First-principles data

Compound  Space group  System  Method  Remark  Transverse orbital magnetoresistance Δρ/ρ (averaged over three axes, with field times mean free path at 100 T nm) [%]  Transverse orbital magnetoresistance Δρ/ρ (averaged over three axes, with field times mean free path at 1000 T nm) [%]  Longitudinal orbital magnetoresistance Δρ/ρ (averaged over three axes, with field times mean free path at 100 T nm) [%]  Longitudinal orbital magnetoresistance Δρ/ρ (averaged over three axes, with field times mean free path at 1000 T nm) [%]
aluminum  Fm-3m  relaxed using the r2SCAN functional  LAK + Boltzmann transport with a constant mean free path  not checked against measurements  0.87  20  0.41  7.6